Computed values

| Formula | Symmetry | Case | Functional | Bulk modulus [GPa] |
|---|---|---|---|---|
| YPd3 | Pm-3m | on the lattice of YAl3 | PET-OMat-S (machine-learned potential) | 75 |
| SnBi₂Sb₂Te₇ | P3̄m1 | - | PBE+D3(BJ) | 41 |